First-principles data

When dissolved Mo in CoSi2 (space group Fm-3m) (rich limits set by the pure elements or spontaneous vacancies, ignoring other compounds) is calculated with r²SCAN (remark: this method missed its lab check; this route is in doubt), the equilibrium E_a for Co-vacancy-assisted diffusion from the ground-state site, Co-rich is 6.18 eV and the equilibrium E_a for Co-vacancy-assisted diffusion from the ground-state site, Si-rich is 3.49 eV.